* BaLaS$_2$F(100) (space group P4/nmm), d$_{slab}$ = 4.2 Å: DFT (r2SCAN) electron affinity (EA) 2.99 eV